Calculated properties

formula & space group & method & remark & enthalpy of mixing ΔH$_{mix}$ from the Fm$\bar{3}$m end members Ba$_2$SnTiO$_6$ and Sr$_2$SnTiO$_6$ [meV per atom] \\
\hline
BaSrSnTiO$_6$ & F$\bar{4}$3m & rigid-ion Morse (force field) & doubtful: the cell and its end members may not have kept one structure & 4.221 \\